crystal & space group & system & functional & result \\
\hline
(001)-oriented Ba$_{2}$ZnSi$_{2}$O$_{7}$ surface & #15 & terminated by half a layer of ZnO, with O beneath & r2SCAN & γ$_{surf}$ 1.1 J m-2 \\
(001)-oriented CuInSiTe$_{4}$ surface & #82 & terminated by half a layer of Te, with CuIn beneath and, on the other side, terminated by half a layer of Te, with Si beneath & r2SCAN+rVV10 & surface energy γ̄ (mean of top and bottom surfaces) 0.64 J m-2; lowest empty surface level below the bottom of the conduction band 0.57 eV; mean tensile surface stress τ (in-plane average) 0.7 N/m \\
(20$\bar{1}$)-oriented Ni$_{2}$CoSe$_{4}$ surface & #12 & Se-terminated, with Ni beneath & r2SCAN & site-projected magnetic moment of the outermost Ni atoms 0.47 μB; site-projected magnetic moment of the outermost Co atoms 1.04 μB \\
alpha-quartz GeO$_{2}$ & - & substitutional S impurity at the O site & PBE0 & (0/+) level relative to the valence band maximum 1.94 eV \\